Simulation summary

With BLYP, we obtain for HfIrCuAl (F-43m, no. 216) a density of electronic states g(E) within roughly 0.4 eV on either side of the Fermi level of 0.559 states/eV per atom.